Task: estimate the HSE06 result for a substitutional nitrogen impurity (N_O) in an amorphous oxide of Ga and Zn in the atomic ratio 5:1 (O site, d(Ga–O) = 1.84, 1.86 Å and d(Zn–O) = 2.03 Å in the defect-free cell) (remark: a learned potential made the glass; not checked against measurements, and a related check on crystals missed; one site in one model).
Answer: charge-state transition level (+/-) referenced to the VBM 1.91 eV

Q: What does HSE06 give for substitutional Ag on the Zr site in baddeleyite (zirconium dioxide) (energetically preferred configuration in each charge state) (remark: not checked against measurements)?
A: The charge-state transition level (-/2-) referenced to the VBM is 2.07 eV, the pressure coefficient of ε(-1/-2) − E$_{V}$ is 20 meV/GPa and the d[E$_{C}$ − ε(-1/-2)]/dP is -23 meV/GPa.

Task: estimate the HSE06 result for Ru on Y's site in cubic Y2O3 [Ia-3] (on the 8a site with 6 O neighbours at a mean 2.28 Å) (remark: less sure for a partly filled d or f shell; the host's gap may be too narrow).
Answer: charge-state transition level (2+/+) referenced to the VBM 1.84 eV, charge-state transition level (2+/+) under the CBM 3.81 eV, charge-state transition level (+/0) referenced to the VBM 2.88 eV, charge-state transition level (+/0) under the CBM 2.77 eV, charge-state transition level (0/-) referenced to the VBM 3.83 eV and charge-state transition level (0/-) under the CBM 1.83 eV

Task: estimate the DD-RSH-CAM result for substitutional Ru on the Hf site in 1T-hafnium disulfide [P$\bar{3}$m1, No. 164] (remark: less sure for a partly filled d or f shell; a charge may not be stable).
Answer: charge-state transition level (+/0) referenced to the VBM 0.07 eV and charge-state transition level (+/0) under the CBM 1.98 eV

Q: What does DD-RSH-CAM give for substitutional Cu on the Mg site in rock-salt magnesium oxide (remark: less sure for a partly filled d or f shell; the host's gap may be too wide; this method missed its lab check)?
A: The charge-state transition level (+/0) referenced to the VBM is 2.12 eV, the charge-state transition level (+/0) under the CBM is 6.41 eV, the charge-state transition level (0/-) referenced to the VBM is 6.11 eV and the charge-state transition level (0/-) under the CBM is 2.42 eV.

Q: What does HSE06 give for substitutional Ir on the Si site in zinc-blende GeSi (remark: spin-orbit coupling matters here, and is left out; less sure for a partly filled d or f shell)?
A: The charge-state transition level (+/0) referenced to the VBM is 0.42 eV, the charge-state transition level (+/0) under the CBM is 0.67 eV, the charge-state transition level (0/-) referenced to the VBM is 0.82 eV and the charge-state transition level (0/-) under the CBM is 0.27 eV.

Q: What does HSE06 give for N on O's site in HfZrO4 [Cmmm] (on the 4g site with 1 Hf + 2 Zr neighbours at a mean 2.10 Å) (remark: the host's gap may be too narrow; not checked against measurements)?
A: The charge-state transition level (0/-) referenced to the VBM is 1.86 eV and the charge-state transition level (0/-) under the CBM is 3.46 eV.

Q: What does HSE06 give for substitutional Ti on the Sc site in bixbyite scandia (8a site, CN = 6 (O), d$_{avg}$ = 2.12 Å) (remark: less sure for a partly filled d or f shell; the host's gap may be too narrow; this method missed its lab check)?
A: The charge-state transition level (+/0) referenced to the VBM is 3.71 eV, the charge-state transition level (+/0) under the CBM is 2.00 eV, the charge-state transition level (0/-) referenced to the VBM is 5.38 eV and the charge-state transition level (0/-) under the CBM is 0.33 eV.

Task: estimate the HSE06 result for OH on Se's site in free-standing monolayer GaSe (remark: such values missed their lab check).
Answer: charge-state transition level (+/0) referenced to the VBM 1.64 eV, charge-state transition level (+/0) under the CBM 1.21 eV, position of the +1/0 defect transition level relative to E$_{vac}$ -4.67 eV, charge-state transition level (0/-) referenced to the VBM 1.93 eV, charge-state transition level (0/-) under the CBM 0.92 eV and position of the 0/-1 defect transition level relative to E$_{vac}$ -4.38 eV

Task: estimate the DD-r²SCAN result for Ir on Ga's site in InGaZnO4 [P2/m] (with its cations ordered, net spin 0 μB at charge +2 and 1 μB at charge +1).
Answer: charge-state transition level (2+/+) referenced to the VBM 1.76 eV and charge-state transition level (2+/+) under the CBM 2.33 eV

Task: estimate the G0W0 from r²SCAN + r²SCAN relaxation energies result for an As interstitial in baddeleyite-type hafnia (remark: a lower state may be missing; the host's gap may be too narrow; not converged with the cell's size; not checked against measurements).
Answer: charge-state transition level (-/3-) referenced to the VBM 4.57 eV

Q: What does HSE06 + a hydrogenic model with r²SCAN's band mass give for Ge on Al's site in In3AlAs4 [P-43m] (an ordered alloy) (remark: spin-orbit coupling matters here, and is left out; this method missed its lab check)?
A: The charge-state transition level (+/0) referenced to the VBM is 1.04 eV and the charge-state transition level (+/0) under the CBM is 0.00 eV.